{"formula": "GaAlNP", "sg": "P3m1", "case": "(11-20) surface, 5.2 Å film", "xc": "DFT (LDA)", "electron affinity (EA) [eV]": 4.09}
{"formula": "Y2ScAlO6", "case": "(11-20) film, about 8 Å thick", "xc": "DFT (PBEsol)", "electron affinity (EA) [eV]": 2.38}
{"formula": "LuTaO4", "sg": "P2/c", "case": "(001) surface, 7.9 Å film", "xc": "DFT (PBEsol)", "electron affinity (EA) [eV]": 3.23}
{"formula": "PbCdSeTe", "sg": "R3m", "case": "(11-20)-oriented surface, t_film = 8.5 Å", "xc": "HSEsol", "electron affinity (EA) [eV]": 3.77}
{"formula": "ordered In2S1.5Te1.5", "sg": "Cm", "case": "2D sheet, number of layers: 1", "xc": "PBE+D3(BJ)", "remark": "doubtful", "electron affinity (EA) [eV]": 5.16}
{"formula": "InN", "case": "(110) surface slab, roughly 11 Å in thickness, outermost In sites occupied by Ga", "xc": "PBE0@PBE", "electron affinity (EA) [eV]": 5.15}
{"formula": "ordered Ga0.5Al0.5N", "sg": "P3m1", "case": "(11-20)-oriented surface, t_film = 6.3 Å", "xc": "DFT (PBE)", "electron affinity (EA) [eV]": 3.67}
{"formula": "ordered In0.5Ga0.5S", "sg": "Pmn21", "case": "(1 0 0)-oriented surface, t_film = 7.6 Å", "xc": "LAK", "electron affinity (EA) [eV]": 4.35}
{"formula": "beta-Si3N4", "case": "(0001)-oriented surface, t_film = 4.4 Å", "xc": "WC", "electron affinity (EA) [eV]": 4.66, "experiment": "Si3N4 (amorphous): electron affinity = 2.1 eV"}
{"formula": "ordered SnS0.5Se0.5", "sg": "Amm2", "case": "2D sheet, 4 ML", "xc": "rev-vdW-DF2", "remark": "doubtful", "electron affinity (EA) [eV]": 3.64}
{"formula": "monoclinic ZrO2", "sg": "P21/c", "case": "(001) surface, 10.6 Å film", "xc": "DFT (PBE)", "electron affinity (EA) [eV]": 3.19, "experiment": "ZrO2 (phase not stated): electron affinity = 2.07 eV"}
{"formula": "InCu3O2", "sg": "R-3m", "case": "(0001) surface, 6.5 Å film", "xc": "DFT (PBEsol)", "electron affinity (EA) [eV]": 3.97}
{"formula": "AlGa5Se3S3", "case": "2D sheet", "xc": "DFT (PBEsol)", "remark": "doubtful", "electron affinity (EA) [eV]": 3.72}
{"formula": "gamma-TeO2", "sg": "P212121", "case": "(010) surface, 5.1 Å film", "xc": "DFT (PBEsol)", "electron affinity (EA) [eV]": 2.91}
{"formula": "In2NP", "sg": "P3m1", "case": "(11-20)-oriented surface, t_film = 7.6 Å", "xc": "DFT (PBEsol)", "electron affinity (EA) [eV]": 4.60}
{"formula": "rutile-type MgH2", "case": "(0 0 1)-oriented surface, t_film = 9.0 Å", "xc": "DFT (r2SCAN)", "electron affinity (EA) [eV]": 1.66}
{"formula": "α-Ga2O3", "case": "(0001)-oriented surface, t_film = 4.5 Å", "xc": "PBE+D3(BJ)", "electron affinity (EA) [eV]": 4.06, "experiment": "Ga2O3 (C2/m): electron affinity = 4 eV (approximate)"}
{"formula": "Ga2InP2As", "sg": "Imm2", "case": "(0 1 0)-oriented surface, t_film = 18.0 Å", "xc": "DFT (LDA)", "electron affinity (EA) [eV]": 4.59}
{"formula": "SnPb3O4", "sg": "I4mm", "case": "2D sheet, 2 ML", "xc": "PBE0@PBE", "remark": "doubtful", "electron affinity (EA) [eV]": 1.50}
{"formula": "ordered InP0.5Sb0.5", "sg": "R3m", "case": "(11-20)-oriented surface, t_film = 6.6 Å", "xc": "PW91", "electron affinity (EA) [eV]": 4.27}
{"formula": "Bi3SbTe6", "sg": "Pm", "case": "sheet, 2 layers", "xc": "PBE+D3(BJ)", "remark": "doubtful", "electron affinity (EA) [eV]": 4.41}
{"formula": "Sr2NF", "sg": "R-3m", "case": "(11-20)-oriented surface, t_film = 7.6 Å", "xc": "PBE0@PBE", "electron affinity (EA) [eV]": 1.38}
{"formula": "HfSiO4", "sg": "Cmmm", "case": "(0 1 0)-oriented surface, t_film = 13.1 Å", "xc": "DFT (PBE)", "electron affinity (EA) [eV]": 5.45}
{"formula": "Ga6TeS5", "case": "2D sheet", "xc": "HSE06@PBE", "remark": "doubtful", "electron affinity (EA) [eV]": 3.73}